Simulation summary

V4NbHf [F-43m, No. 216]
functional: HSE12s
average volume per atom: 15 Å³ per atom

NiAs-type SnPt [P63/mmc, No. 194], ε_biax = -0.8% in the (11-20) plane
functional: hybrid DFT (HSE06)
remark: without LO-TO splitting
ω_max(Γ): 202 cm⁻¹

SrPbSe2 [P4/mmm]
functional: DFT (r2SCAN)
remark: without LO-TO splitting
ω_max(Γ): 154 cm⁻¹

PbBa2S3 [P-3m1, No. 164]
functional: SCAN+rVV10
E_f: -1.8 eV per atom

MoSi2C3 [P63mc]
functional: r2SCAN+SOC
density of states N(E) averaged over approximately E_F ± 0.4 eV: 0.288 states/eV per atom

rock-salt germanium monoselenide [Fm-3m, No. 225]
functional: rVV10
maximum phonon frequency at Γ (simulation cell): 98.65 cm⁻¹

Sn2Rh [Fm-3m, No. 225]
functional: PBEsol+DMFT
largest long-lived d-shell local moment in the paramagnetic state: 0.000 Bohr magnetons
largest unscreened (instantaneous) d-shell local moment: 1.108 Bohr magnetons
mass enhancement factor: 1.031

Cd2ScZn [F-43m]
functional: DFT (r2SCAN)
density of states N(E) averaged over approximately E_F ± 0.2 eV: 0.344 states/eV per atom
mean carrier speed at the Fermi energy: 7.391 10⁵ m/s
direction-averaged Drude plasma frequency: 5.263 eV
mean ρ_0 × λ over crystal directions: 13.98 10⁻¹⁶ Ω m²

Cu2CdSiSeTe3 [Cm], -2% uniaxial strain along [100]
functional: DFT (r2SCAN)
strain energy per atom: 2.236 meV atom⁻¹
uniaxial stress σ (positive in tension): -1.349 GPa

HgNa2SiS3Te [Cm, No. 8]
functional: r2SCAN+D3(BJ)-ATM
E_f: -0.8 eV per atom

CuPdCs2Cl6 [I4/mmm, No. 139]
functional: SevenNet-l3i5 (machine-learned potential)
remark: doubtful: the cell is unstable against strain in DFT
elastic stiffness coefficient c44: 8.53 GPa
Poisson's ratio (Voigt–Reuss–Hill average): 0.294
longitudinal wave velocity of the polycrystalline aggregate: 2.571 km/s
isotropic aggregate V_S: 1.389 km/s
Debye temperature derived from elastic moduli: 150.9 K

SrAg2PbS4 [I-42m]
functional: hybrid DFT (HSE06)
E_f: -0.6 eV per atom

Sc3SbTe2 [Immm, No. 71]
functional: DFT (r2SCAN)
minimum optical phonon frequency ω_min at the Γ point (imaginary modes negative): 59.59 cm⁻¹

PtSnZrS6 [P3m1, No. 156], shear strain of +0.75% between the [1-100] and [0001] directions
functional: r2SCAN+D3(BJ)
remark: without LO-TO splitting
ω_max(Γ): 368 cm⁻¹

MgZnS2 [P-4m2], -1% biaxial strain in the (001) plane
functional: PET-OMat-S (machine-learned potential)
strain energy per atom: 0.972 meV atom⁻¹
average in-plane stress (tensile positive): -0.727 GPa

SnMgPb2Se4 [P2/m, No. 10], +0.75% strain applied along the [010] axis
functional: DFT (r2SCAN)
minimum optical phonon frequency ω_min at the Γ point (imaginary modes negative): 31.62 cm⁻¹